According to r2SCAN+rVV10, the band of the bend of OH bonded to Si (the 2nd highest in wavenumber of 3 such; 2 modes per cell) at the reacting site before the step O-H* + O-MoOCl3* → (O)2MoOCl2* + HCl (earlier: MoOCl4 binds at O-H and loses Cl as HCl) on amorphous SiO2 surface with 4.1 OH groups per nm² (cell area 1.5 nm²) (remark: such values missed their lab check in r2SCAN+rVV10; one small patch, and a learned potential made the glass) has a harmonic vibrational frequency of the band's lowest mode of 872 cm-1 and a harmonic frequency ω of the band's highest-frequency mode of 884 cm-1.

According to r2SCAN+rVV10, the band of the C-H stretch of CH3 bonded to C (the lower in wavenumber of 2 such; 2 modes per cell) at the reacting site after the step SiH3(NiPr2) → SiH3* + NiPr2* on bare Mo(110) (1.1 nm² cell) (remark: such values missed their lab check in r2SCAN+rVV10; the product may have lower forms) has a harmonic vibrational frequency of the band's lowest mode of 2914 cm-1 and a harmonic frequency ω of the band's highest-frequency mode of 2938 cm-1.